compound; space group; case; functional; volume [Å³/atom]
strontium hafnium ruthenium oxide (Sr2HfRuO6); C2/m; -; vdW-DF2; 14
cadmium aluminum hafnium oxide (CdAl2HfO6); P-3m1; ε_biax = -1.5% in the (0001) plane; PET-MAD-S 1.6 (machine-learned potential); 11
intermetallic NiPt; Pm-3m; at p = 1.5 GPa; optB88-vdW; 13
gold bismuth selenide (AuBiSe2); P3m1; -; rev-vdW-DF2; 30